Al₂GaTi₃(100) in C2/m, 8.4 Å thick film; r2SCAN meta-GGA; work function 4.00 eV
WNiSi, (001) film, about 10 Å thick (on the ordered crystal's own axes), with Mo for the outermost W; DFT (PBEsol); work function 4.46 eV
IrSn4 in P4/nbm, (100) surface, 9.5 Å film; HSE06 hybrid DFT; work function 4.31 eV
ZnYMgCa(110) in F-43m, 7.8 Å thick film; DFT (PBEsol); work function 3.40 eV
Ti4Ir3 in P63/m, (10-10) surface, 12.9 Å film; r²SCAN+SOC; work function 3.83 eV
CuAgCa₄N₂(110) in Amm2, 7.1 Å thick film; HSE06 hybrid DFT; work function 3.40 eV
PuOBr(100) in P4/nmm, 8.1 Å thick film; optPBE-vdW (remark: doubtful); work function 3.79 eV
AlPd₆La₂(0001) in R-3m, 17.4 Å thick film; r2SCAN meta-GGA; work function 4.15 eV
MnMgSi(100) in P4/nmm, 9.5 Å thick film; BEEF-vdW; work function 4.47 eV
SrLa7 in Immm, (100) surface, 5.5 Å film; DFT (PBEsol); work function 2.82 eV
Pd₂Pt₄Mg₂B(101) in I4/mmm, 18.6 Å thick film; DFT (PBEsol); work function 5.06 eV
AlCuTi(11-20) in P-6m2, 10.5 Å thick film; HSE06 hybrid DFT; work function 4.43 eV
Ag₂Au₂Sr(100) in I4/mmm, 6.2 Å thick film; vdW-DF3-opt2; work function 3.88 eV
Ni₄Pt₄Co₅(101) in I4/m, 10.2 Å thick film; r2SCAN meta-GGA; work function 4.53 eV
VNbB(100) in I4/mmm, 9.9 Å thick film; HSE06 hybrid DFT; work function 3.91 eV
Ir3Rh in I4/mmm, (100) surface, 9.5 Å film; BEEF-vdW; work function 5.64 eV
BaIrSnGe in P4/nmm, (100) surface, 10.5 Å film; r²SCAN+D3(BJ); work function 2.81 eV
TlSe-type InGaSe2 in I4/mcm, (100) surface, 8.1 Å film; v2-sregTM; work function 5.06 eV
Co8Al in I4/mmm, (101) surface, 9.4 Å film; r²SCAN+rVV10; work function 4.46 eV
LaPtPdGa2 in P4/nmm, (100) surface, 8.6 Å film; r2SCAN meta-GGA; work function 3.94 eV
YZn3, (001) film, about 10 Å thick, with Li for the outermost Zn; r2SCAN meta-GGA; work function 2.49 eV
Au2SnBi in Pmmn, (100) surface, 8.8 Å film; DFT (PBEsol); work function 4.39 eV
Sn₃ScMg₂, thin film exposing the (100) face, ~9 Å thick ({110} of the parent tetragonal lattice); DFT-LDA; work function 4.07 eV
KSrBi, (10-10) film, about 10 Å thick, with P for the outermost Bi; DFT (PBEsol); work function 3.19 eV
CuAg(001) in Cmmm, 12.4 Å thick film; DFT-LDA; work function 4.30 eV
Ti4Ta4W3 in C2/m, (110) surface, 13.4 Å film; GAM; work function 4.18 eV
CuMgP(10-10) in P6₃mc, 10.2 Å thick film; rev-vdW-DF2; work function 4.49 eV
Ti2Al3 in P4/m, (110) surface, 8.9 Å film; HSE06 hybrid DFT; work function 3.74 eV
Al₅Ga(11-20) in P-6m2, 8.5 Å thick film; MS0; work function 4.04 eV
AgPt₄(10-11) in R-3m, 4.8 Å thick film; vdW-DF-C09; work function 5.78 eV
NbCrTe5 in P21/m, (100) surface, 8.8 Å film; HISS; work function 5.12 eV
WMo2CrN4 in P-6m2, (11-20) surface, 7.0 Å film; DFT (PBEsol); work function 4.43 eV